Relaxed structures from a DFT study of O2 adsorbed on fluorinated wurtzite ZnO(0001), with 5.6 bridging F per nm²

They can include metastable forms and reference structures, such as a clean host or a free molecule. Learned potentials proposed many of the starting structures, and made any amorphous part.

A slab (F6H6O50Zn48, net moment 2 μB), relaxed in r2SCAN+rVV10 with the first 54 atoms held:
110
Lattice="11.174 0 0 -5.587 9.677 0 0 0 28" pbc="T T F"
H 0.863 1.576 5
H 6.45 1.576 5
H 0.863 4.802 5
H 6.45 4.801 5
H 0.863 8.027 5
H 6.45 8.027 5
O 0.86 1.577 5.964
O 6.447 1.577 5.964
O 3.672 3.197 5.997
O 9.259 3.197 5.997
O 0.86 4.803 5.964
O 6.447 4.803 5.964
O -1.915 6.423 5.997
O 3.672 6.423 5.997
O 0.86 8.028 5.964
O 6.447 8.029 5.964
O -1.915 9.648 5.997
O 3.672 9.649 5.997
Zn 4.475 1.585 6.592
Zn 10.062 1.585 6.592
Zn 1.898 3.19 6.626
Zn 7.486 3.19 6.626
Zn -1.112 4.81 6.592
Zn 4.475 4.81 6.592
Zn -3.688 6.416 6.626
Zn 1.899 6.416 6.626
Zn -1.112 8.036 6.592
Zn 4.475 8.036 6.592
Zn -3.688 9.642 6.626
Zn 1.898 9.642 6.626
O 4.606 1.587 8.586
O 10.193 1.587 8.586
O 1.752 3.179 8.559
O 7.339 3.179 8.559
O -0.981 4.812 8.586
O 4.606 4.812 8.586
O 1.752 6.405 8.559
O 7.339 6.405 8.559
O -0.981 8.038 8.586
O 4.606 8.038 8.586
O -3.836 9.63 8.559
O 1.752 9.63 8.559
Zn 3.638 3.2 9.166
Zn 9.225 3.2 9.166
Zn -1.949 6.425 9.166
Zn 3.638 6.425 9.166
Zn -1.949 9.651 9.166
Zn 3.638 9.651 9.166
Zn 0.864 1.565 9.272
Zn 6.451 1.565 9.272
Zn 0.864 4.791 9.272
Zn 6.451 4.79 9.272
Zn 0.864 8.016 9.272
Zn 6.451 8.016 9.272
O 3.584 3.194 11.127
O 9.174 3.191 11.128
O -2.002 6.42 11.127
O 3.584 6.418 11.127
O -2.003 9.645 11.127
O 3.584 9.647 11.128
O 0.886 1.574 11.229
O 6.47 1.574 11.231
O 0.885 4.802 11.229
O 6.473 4.799 11.23
O 0.886 8.027 11.231
O 6.471 8.024 11.229
Zn 4.554 1.581 11.685
Zn 10.146 1.58 11.687
Zn -1.031 4.806 11.68
Zn 4.557 4.806 11.68
Zn -1.031 8.033 11.681
Zn 4.555 8.032 11.678
Zn 1.781 3.188 11.952
Zn 7.371 3.187 11.951
Zn 1.782 6.413 11.953
Zn 7.369 6.413 11.953
Zn -3.806 9.637 11.951
Zn 1.782 9.639 11.954
O 4.524 1.584 13.616
O 10.127 1.579 13.618
O -1.057 4.808 13.609
O 4.532 4.807 13.61
O -1.059 8.036 13.611
O 4.526 8.031 13.607
O 1.8 3.192 13.95
O 7.396 3.186 13.955
O 1.802 6.416 13.959
O 7.39 6.412 13.959
O -3.789 9.631 13.951
O 1.801 9.642 13.962
Zn 3.716 3.201 14.299
Zn 9.309 3.193 14.297
Zn -1.87 6.421 14.296
Zn 3.716 6.419 14.297
Zn -1.877 9.646 14.302
Zn 3.717 9.644 14.299
Zn 0.695 1.571 14.549
Zn 6.274 1.58 14.533
Zn 0.69 4.804 14.529
Zn 6.28 4.801 14.532
Zn 0.686 8.03 14.535
Zn 6.271 8.025 14.533
F -0.287 3.205 15.636
F 5.318 3.201 15.628
F -0.288 6.427 15.629
F 5.296 6.422 15.63
F 5.291 9.631 15.635
F -0.299 9.655 15.636
O 2.141 1.523 16.674
O 2.714 2.558 16.919

A slab (F6H6O50Zn48, net moment 2 μB), relaxed in r2SCAN+rVV10 with the first 54 atoms held:
110
Lattice="11.174 0 0 -5.587 9.677 0 0 0 28" pbc="T T F"
H 0.863 1.576 5
H 6.45 1.576 5
H 0.863 4.802 5
H 6.45 4.801 5
H 0.863 8.027 5
H 6.45 8.027 5
O 0.86 1.577 5.964
O 6.447 1.577 5.964
O 3.672 3.197 5.997
O 9.259 3.197 5.997
O 0.86 4.803 5.964
O 6.447 4.803 5.964
O -1.915 6.423 5.997
O 3.672 6.423 5.997
O 0.86 8.028 5.964
O 6.447 8.029 5.964
O -1.915 9.648 5.997
O 3.672 9.649 5.997
Zn 4.475 1.585 6.592
Zn 10.062 1.585 6.592
Zn 1.898 3.19 6.626
Zn 7.486 3.19 6.626
Zn -1.112 4.81 6.592
Zn 4.475 4.81 6.592
Zn -3.688 6.416 6.626
Zn 1.899 6.416 6.626
Zn -1.112 8.036 6.592
Zn 4.475 8.036 6.592
Zn -3.688 9.642 6.626
Zn 1.898 9.642 6.626
O 4.606 1.587 8.586
O 10.193 1.587 8.586
O 1.752 3.179 8.559
O 7.339 3.179 8.559
O -0.981 4.812 8.586
O 4.606 4.812 8.586
O 1.752 6.405 8.559
O 7.339 6.405 8.559
O -0.981 8.038 8.586
O 4.606 8.038 8.586
O -3.836 9.63 8.559
O 1.752 9.63 8.559
Zn 3.638 3.2 9.166
Zn 9.225 3.2 9.166
Zn -1.949 6.425 9.166
Zn 3.638 6.425 9.166
Zn -1.949 9.651 9.166
Zn 3.638 9.651 9.166
Zn 0.864 1.565 9.272
Zn 6.451 1.565 9.272
Zn 0.864 4.791 9.272
Zn 6.451 4.79 9.272
Zn 0.864 8.016 9.272
Zn 6.451 8.016 9.272
O 3.585 3.192 11.126
O 9.172 3.191 11.129
O -2.002 6.419 11.128
O 3.584 6.418 11.128
O -2.002 9.644 11.126
O 3.585 9.646 11.129
O 0.885 1.575 11.228
O 6.472 1.575 11.231
O 0.884 4.803 11.229
O 6.472 4.799 11.231
O 0.885 8.027 11.231
O 6.47 8.023 11.229
Zn 4.555 1.58 11.684
Zn 10.146 1.58 11.686
Zn -1.031 4.805 11.681
Zn 4.556 4.805 11.682
Zn -1.031 8.033 11.682
Zn 4.555 8.032 11.681
Zn 1.781 3.188 11.949
Zn -3.806 9.638 11.948
Zn 7.369 3.187 11.955
Zn 1.782 6.414 11.953
Zn 7.369 6.412 11.953
Zn 1.782 9.64 11.955
O 4.526 1.579 13.613
O 10.126 1.579 13.617
O -1.059 4.804 13.611
O 4.529 4.802 13.612
O -1.059 8.033 13.612
O 4.527 8.03 13.611
O 1.799 3.197 13.947
O -3.789 9.632 13.945
O 7.391 3.187 13.962
O 1.802 6.419 13.959
O 7.389 6.411 13.959
O 1.804 9.643 13.962
Zn 3.712 3.192 14.302
Zn 9.307 3.19 14.299
Zn -1.87 6.418 14.296
Zn 3.716 6.416 14.297
Zn -1.876 9.643 14.302
Zn 3.72 9.645 14.299
Zn 0.699 1.577 14.549
Zn 6.273 1.577 14.534
Zn 0.689 4.804 14.529
Zn 6.274 4.801 14.535
Zn 0.687 8.031 14.535
Zn 6.276 8.027 14.528
F -0.283 3.195 15.637
F 5.297 3.192 15.636
F -0.289 6.419 15.63
F 5.298 6.417 15.63
F -0.291 9.644 15.637
F 5.305 9.641 15.637
O 2.546 1.566 16.44
O 2.471 1.492 17.641

A slab (F6H6O50Zn48, net moment 2 μB), relaxed in r2SCAN+rVV10 with the first 54 atoms held:
110
Lattice="11.174 0 0 -5.587 9.677 0 0 0 28" pbc="T T F"
H 0.863 1.576 5
H 6.45 1.576 5
H 0.863 4.802 5
H 6.45 4.801 5
H 0.863 8.027 5
H 6.45 8.027 5
O 0.86 1.577 5.964
O 6.447 1.577 5.964
O 3.672 3.197 5.997
O 9.259 3.197 5.997
O 0.86 4.803 5.964
O 6.447 4.803 5.964
O -1.915 6.423 5.997
O 3.672 6.423 5.997
O 0.86 8.028 5.964
O 6.447 8.029 5.964
O -1.915 9.648 5.997
O 3.672 9.649 5.997
Zn 4.475 1.585 6.592
Zn 10.062 1.585 6.592
Zn 1.898 3.19 6.626
Zn 7.486 3.19 6.626
Zn -1.112 4.81 6.592
Zn 4.475 4.81 6.592
Zn -3.688 6.416 6.626
Zn 1.899 6.416 6.626
Zn -1.112 8.036 6.592
Zn 4.475 8.036 6.592
Zn -3.688 9.642 6.626
Zn 1.898 9.642 6.626
O 4.606 1.587 8.586
O 10.193 1.587 8.586
O 1.752 3.179 8.559
O 7.339 3.179 8.559
O -0.981 4.812 8.586
O 4.606 4.812 8.586
O 1.752 6.405 8.559
O 7.339 6.405 8.559
O -0.981 8.038 8.586
O 4.606 8.038 8.586
O -3.836 9.63 8.559
O 1.752 9.63 8.559
Zn 3.638 3.2 9.166
Zn 9.225 3.2 9.166
Zn -1.949 6.425 9.166
Zn 3.638 6.425 9.166
Zn -1.949 9.651 9.166
Zn 3.638 9.651 9.166
Zn 0.864 1.565 9.272
Zn 6.451 1.565 9.272
Zn 0.864 4.791 9.272
Zn 6.451 4.79 9.272
Zn 0.864 8.016 9.272
Zn 6.451 8.016 9.272
O 3.583 3.192 11.128
O 9.173 3.191 11.126
O -2.004 6.42 11.126
O 3.583 6.417 11.126
O -2.004 9.645 11.128
O 3.586 9.646 11.127
O 0.887 1.575 11.231
O 6.471 1.575 11.229
O 0.887 4.8 11.229
O 6.471 4.801 11.23
O 0.884 8.025 11.23
O 6.474 8.027 11.23
Zn 4.555 1.58 11.683
Zn 10.147 1.58 11.684
Zn -1.03 4.806 11.675
Zn 4.555 4.804 11.681
Zn -1.032 8.033 11.68
Zn 4.557 8.031 11.674
Zn 7.37 3.188 11.947
Zn 1.783 9.639 11.948
Zn 1.782 3.187 11.959
Zn 1.782 6.413 11.952
Zn 7.368 6.413 11.952
Zn -3.805 9.639 11.958
O 4.532 1.579 13.614
O 10.125 1.579 13.615
O -1.058 4.808 13.602
O 4.527 4.801 13.61
O -1.06 8.033 13.609
O 4.529 8.027 13.602
O 7.393 3.188 13.95
O 1.801 3.191 13.963
O 1.801 6.417 13.958
O 7.388 6.412 13.958
O -3.785 9.638 13.963
O 1.805 9.641 13.951
Zn 3.718 3.19 14.304
Zn 9.304 3.195 14.292
Zn -1.871 6.418 14.294
Zn 3.716 6.417 14.294
Zn -1.869 9.645 14.303
Zn 3.717 9.64 14.292
Zn 6.284 1.577 14.524
Zn 0.685 4.805 14.53
Zn 6.275 4.801 14.532
Zn 0.688 8.03 14.533
Zn 6.272 8.025 14.53
Zn 0.686 1.576 14.553
F -0.309 3.214 15.632
F 5.319 3.203 15.628
F -0.293 6.419 15.628
F 5.294 6.419 15.628
F -0.271 9.634 15.628
F 5.277 9.623 15.632
O 3.081 1.604 16.635
O 1.883 1.576 16.809

A slab (F6H6O50Zn48, net moment 2 μB), relaxed in r2SCAN+rVV10 with the first 54 atoms held:
110
Lattice="11.174 0 0 -5.587 9.677 0 0 0 28" pbc="T T F"
H 0.863 1.576 5
H 6.45 1.576 5
H 0.863 4.802 5
H 6.45 4.801 5
H 0.863 8.027 5
H 6.45 8.027 5
O 0.86 1.577 5.964
O 6.447 1.577 5.964
O 3.672 3.197 5.997
O 9.259 3.197 5.997
O 0.86 4.803 5.964
O 6.447 4.803 5.964
O -1.915 6.423 5.997
O 3.672 6.423 5.997
O 0.86 8.028 5.964
O 6.447 8.029 5.964
O -1.915 9.648 5.997
O 3.672 9.649 5.997
Zn 4.475 1.585 6.592
Zn 10.062 1.585 6.592
Zn 1.898 3.19 6.626
Zn 7.486 3.19 6.626
Zn -1.112 4.81 6.592
Zn 4.475 4.81 6.592
Zn -3.688 6.416 6.626
Zn 1.899 6.416 6.626
Zn -1.112 8.036 6.592
Zn 4.475 8.036 6.592
Zn -3.688 9.642 6.626
Zn 1.898 9.642 6.626
O 4.606 1.587 8.586
O 10.193 1.587 8.586
O 1.752 3.179 8.559
O 7.339 3.179 8.559
O -0.981 4.812 8.586
O 4.606 4.812 8.586
O 1.752 6.405 8.559
O 7.339 6.405 8.559
O -0.981 8.038 8.586
O 4.606 8.038 8.586
O -3.836 9.63 8.559
O 1.752 9.63 8.559
Zn 3.638 3.2 9.166
Zn 9.225 3.2 9.166
Zn -1.949 6.425 9.166
Zn 3.638 6.425 9.166
Zn -1.949 9.651 9.166
Zn 3.638 9.651 9.166
Zn 0.864 1.565 9.272
Zn 6.451 1.565 9.272
Zn 0.864 4.791 9.272
Zn 6.451 4.79 9.272
Zn 0.864 8.016 9.272
Zn 6.451 8.016 9.272
O 3.569 3.201 11.125
O -1.959 6.395 11.141
O 3.61 6.433 11.111
O 3.597 9.632 11.145
O -1.983 9.656 11.133
O 0.888 1.547 11.232
O 6.426 1.563 11.228
O 9.189 3.214 11.158
O 0.911 4.803 11.227
O 6.453 4.816 11.207
O 6.458 7.987 11.235
O 0.883 8.071 11.209
Zn 10.15 1.567 11.666
Zn -0.97 4.815 11.747
Zn 4.537 4.81 11.711
Zn -1.018 8.037 11.682
Zn 4.52 1.614 11.762
Zn 4.549 8.012 11.772
Zn 7.314 3.189 11.859
Zn 7.4 6.386 11.938
Zn 1.805 6.457 11.886
Zn -3.791 9.59 11.898
Zn 1.782 3.175 11.968
Zn 1.787 9.66 11.965
O 10.128 1.617 13.622
O 4.545 4.82 13.616
O -1.045 8.035 13.61
O 4.412 1.671 13.698
O -0.882 4.742 13.729
O 4.522 8.009 13.716
O 7.33 3.196 13.849
O 1.814 6.604 13.822
O 7.502 6.327 13.924
O -3.773 9.49 13.907
O 7.405 0.068 13.962
O 1.684 3.092 13.951
Zn 9.203 3.222 14.002
Zn -1.765 6.387 14.321
Zn -1.862 9.648 14.285
Zn 3.731 9.659 14.339
Zn 0.764 1.419 14.365
Zn 6.214 1.627 14.541
Zn 3.624 3.326 14.507
Zn 6.282 4.794 14.524
Zn 3.681 6.355 14.472
Zn 6.331 7.894 14.481
Zn 0.718 8.112 14.505
Zn 0.968 4.953 14.552
F -0.206 6.434 15.647
F -0.282 9.644 15.623
F 10.9 0.189 15.652
F 5.42 3.204 15.67
F 2.708 4.86 15.667
F 5.478 6.428 15.656
O -1.366 3.256 16.465
O -0.169 3.332 16.611

A slab (F6H6O50Zn48, net moment 2 μB), relaxed in r2SCAN+rVV10 with the first 54 atoms held:
110
Lattice="11.174 0 0 -5.587 9.677 0 0 0 28" pbc="T T F"
H 0.863 1.576 5
H 6.45 1.576 5
H 0.863 4.802 5
H 6.45 4.801 5
H 0.863 8.027 5
H 6.45 8.027 5
O 0.86 1.577 5.964
O 6.447 1.577 5.964
O 3.672 3.197 5.997
O 9.259 3.197 5.997
O 0.86 4.803 5.964
O 6.447 4.803 5.964
O -1.915 6.423 5.997
O 3.672 6.423 5.997
O 0.86 8.028 5.964
O 6.447 8.029 5.964
O -1.915 9.648 5.997
O 3.672 9.649 5.997
Zn 4.475 1.585 6.592
Zn 10.062 1.585 6.592
Zn 1.898 3.19 6.626
Zn 7.486 3.19 6.626
Zn -1.112 4.81 6.592
Zn 4.475 4.81 6.592
Zn -3.688 6.416 6.626
Zn 1.899 6.416 6.626
Zn -1.112 8.036 6.592
Zn 4.475 8.036 6.592
Zn -3.688 9.642 6.626
Zn 1.898 9.642 6.626
O 4.606 1.587 8.586
O 10.193 1.587 8.586
O 1.752 3.179 8.559
O 7.339 3.179 8.559
O -0.981 4.812 8.586
O 4.606 4.812 8.586
O 1.752 6.405 8.559
O 7.339 6.405 8.559
O -0.981 8.038 8.586
O 4.606 8.038 8.586
O -3.836 9.63 8.559
O 1.752 9.63 8.559
Zn 3.638 3.2 9.166
Zn 9.225 3.2 9.166
Zn -1.949 6.425 9.166
Zn 3.638 6.425 9.166
Zn -1.949 9.651 9.166
Zn 3.638 9.651 9.166
Zn 0.864 1.565 9.272
Zn 6.451 1.565 9.272
Zn 0.864 4.791 9.272
Zn 6.451 4.79 9.272
Zn 0.864 8.016 9.272
Zn 6.451 8.016 9.272
O 3.584 3.192 11.127
O 9.172 3.194 11.128
O -2.002 6.419 11.127
O 3.584 6.421 11.129
O -2.003 9.645 11.127
O 3.587 9.642 11.128
O 0.885 1.576 11.229
O 6.473 1.574 11.23
O 0.886 4.801 11.231
O 6.471 4.798 11.229
O 0.884 8.025 11.231
O 6.473 8.025 11.229
Zn 4.557 1.58 11.68
Zn 10.143 1.581 11.68
Zn -1.031 4.808 11.682
Zn 4.556 4.806 11.679
Zn -1.033 8.032 11.685
Zn 4.56 8.031 11.687
Zn 1.782 3.188 11.953
Zn 7.369 3.187 11.953
Zn 1.782 6.414 11.955
Zn 7.368 6.412 11.951
Zn -3.806 9.639 11.952
Zn 1.784 9.638 11.951
O 4.532 1.581 13.61
O 10.117 1.582 13.61
O -1.058 4.81 13.611
O 4.526 4.805 13.607
O -1.063 8.035 13.616
O 4.541 8.03 13.619
O 1.802 3.191 13.959
O 7.39 3.187 13.959
O 1.801 6.416 13.963
O 7.386 6.405 13.951
O -3.786 9.643 13.952
O 1.809 9.638 13.955
Zn 3.716 3.193 14.297
Zn 9.305 3.195 14.297
Zn -1.877 6.42 14.303
Zn 3.717 6.418 14.299
Zn 3.723 9.644 14.298
Zn -1.871 9.652 14.298
Zn 0.69 1.578 14.531
Zn 6.28 1.575 14.533
Zn 0.686 4.805 14.536
Zn 6.271 4.799 14.533
Zn 0.688 8.031 14.533
Zn 6.284 8.023 14.55
F -0.288 3.2 15.63
F 5.296 3.195 15.63
F -0.298 6.428 15.636
F 5.292 6.404 15.635
F -0.269 9.652 15.629
F 5.301 9.656 15.637
O -3.431 7.956 16.667
O -2.865 8.99 16.929
